{"formula": "Zr₂Al₂O₇ glass", "case": "one Ne atom, at one cell's bottleneck, in a ring of 4 Al, 2 Zr and 6 O atoms, centred 1.69 Å from the nearest atom of the undisturbed glass, closest contact Ne to O 2.23 Å", "xc": "r²SCAN+rVV10", "remark": "a learned potential made the glass; bonds of the glass change", "length of the hop over the barrier [Å]": 3.4, "largest net move of an atom of the glass in the hop over the barrier [Å]": 0.9, "barrier of that single hop from its shallower side (at coarser settings) [eV]": 0.50, "barrier of that single hop from its deeper side (at coarser settings) [eV]": 1.06}
{"formula": "the gas-phase protolysis MoF5 + CH3OH → Mo(CH3O)F4 + HF", "xc": "ωB97M-V//ωB97X-D3(BJ)", "remark": "this method missed its lab check on activation energies", "activation enthalpy at 298 K (from separated reactants, doublet path) [kJ/mol]": -23.7}
{"formula": "hydroxylated monoclinic ZrO₂(1̄11) with 2.3 terminal OH, 2.3 bridging OH and 2.3 H₂O per nm²", "case": "reaction O-H* + MgCp2 → O-Mg(C5H5)* + CpH (first ligand exchange), 1.33 nm² surface cell", "xc": "RPBE//r²SCAN+rVV10", "remark": "r2SCAN+rVV10 missed its lab check on barriers; a higher saddle may lie on the way", "transition-state energy (relative to the separated reactants) [eV]": 0.82, "reverse barrier (from the adsorbed products) [eV]": 1.12}
{"formula": "zinc-blende GeSi", "sg": "F-43m", "case": "Zr on Ge's site, ordered model, neutral, Zr relaxed off the site", "xc": "PBEsol (partly with r²SCAN force constants) + T-matrix", "remark": "not checked against measurements; from a small supercell, whose images affect the defect strongly; the real, disordered material conducts heat much less well", "lowest resonant phonon-scattering frequency (sharp or broad, from the scattering phase shifts) [THz]": 2.1}